Calculated properties

We ran HSE06 with spin-orbit coupling on Th3BSe2 [C2/m] and found that its SOC-induced band gap narrowing (HSE06) is 0.00 eV.

We ran HSE06 with spin-orbit coupling on bismuth arsenide (BiAs3) [R-3m] and found that its SOC-induced band gap narrowing (HSE06) is 0.00 eV.

We ran HSE06 with spin-orbit coupling on intermetallic Au2Bi [Fd-3m] and found that its SOC-induced band gap narrowing (HSE06) is 0.00 eV.

We ran HSE06 with spin-orbit coupling on telluronevskite (Bi3TeSe2) [P-3m1] and found that its SOC-induced band gap narrowing (HSE06) is 0.00 eV.

We ran HSE06 with spin-orbit coupling on intermetallic BaPd2Bi2 [P21/m] and found that its SOC-induced band gap narrowing (HSE06) is 0.00 eV.

We ran HSE06 with spin-orbit coupling on Sc4GeSe3 [I4/mmm] and found that its SOC-induced band gap narrowing (HSE06) is 0.00 eV.

When Sb4Te5Se [Cm] is calculated with HSE06 with spin-orbit coupling, the SOC-induced band gap narrowing (HSE06) is 0.38 eV.

We ran HSE06 with spin-orbit coupling on BiPd2SbS2 [P21] and found that its SOC-induced band gap narrowing (HSE06) is 0.00 eV.

We ran HSE06 with spin-orbit coupling on tin telluride (Sn2Te5) [C2/m] and found that its SOC-induced band gap narrowing (HSE06) is 0.00 eV.

We ran HSE06 with spin-orbit coupling on lutetium bismuth oxide (LuBiO2) [R-3m] and found that its SOC-induced band gap narrowing (HSE06) is 0.00 eV.

We ran HSE06 with spin-orbit coupling on gold bismuth antimonide (AuBiSb) [C2] and found that its SOC-induced band gap narrowing (HSE06) is 0.00 eV.

We ran HSE06 with spin-orbit coupling on AuGeTe [P213] and found that its SOC-induced band gap narrowing (HSE06) is 0.00 eV.

We ran HSE06 with spin-orbit coupling on intermetallic K2PbBi2 [C2/m] and found that its SOC-induced band gap narrowing (HSE06) is 0.26 eV.

When BiSb2Se4 [Cmcm] is calculated with HSE06 with spin-orbit coupling, the SOC-induced band gap narrowing (HSE06) is 0.00 eV.

When bismuth niobium sulfide (Bi2Nb3S6) [P63/mcm] is calculated with HSE06 with spin-orbit coupling, the SOC-induced band gap narrowing (HSE06) is 0.00 eV.

We ran HSE06 with spin-orbit coupling on intermetallic Ba2PbBi2 [Immm] and found that its SOC-induced band gap narrowing (HSE06) is 0.00 eV.

We ran HSE06 with spin-orbit coupling on BiTe [P-3m1] and found that its SOC-induced band gap narrowing (HSE06) is 0.00 eV.

We ran HSE06 with spin-orbit coupling on ullmannite-type PdSbTe and found that its SOC-induced band gap narrowing (HSE06) is 0.00 eV.

We ran HSE06 with spin-orbit coupling on Bi4SiTe7 [P-3m1] and found that its SOC-induced band gap narrowing (HSE06) is 0.93 eV.

When NaCl-type yttrium bismuthide is calculated with HSE06 with spin-orbit coupling, the SOC-induced band gap narrowing (HSE06) is 0.00 eV.

We ran HSE06 with spin-orbit coupling on gallium aluminum arsenide (Ga7AlAs8) [F-43m] and found that its SOC-induced band gap narrowing (HSE06) is 0.12 eV.